DFT results

SevenNet-0 (machine-learned potential) predicts that HfZr$_2$Pd in P4/mmm, #123 has a bulk modulus of 128 GPa.
MACE-MPA-0+D3(BJ) (machine-learned potential) gives BeHg$_2$Te$_3$ in Cmc2$_1$, #36 a bulk modulus of 48 GPa.
r²SCAN gives Ru$_4$Al$_3$Sn in Im$\bar{3}$m, #229 a bulk modulus of 220 GPa.
HSE gives Sc$_2$TeS in R3m, #160 a bulk modulus of 89 GPa.
GGA-PBEsol gives Mg2ZrS4 in C2/m a bulk modulus of 46 GPa.
SevenNet-l3i5 (machine-learned potential) predicts that ZnBiS2Cl in C2/m has a bulk modulus of 38 GPa.
PBEsol+SOC predicts that CsAcF$_4$ in P4/mmm, #123 has a bulk modulus of 51 GPa.
HISS predicts that Ni$_2$CuAl$_3$ in Cmmm, #65 has a bulk modulus of 161 GPa.